Computed values

compound  space group  system  theory  remark  result
ZrTi3Cr2N6  P2/m  -  LAK  doubtful: it includes the strain energy of another functional's geometry  formation energy per atom -1.36 eV per atom
ScAlO3  R3c, No. 161  (11-20) facet, 10.2 Å slab  rigid-ion Morse (force field)  -  surface formation energy 2.13 J/m²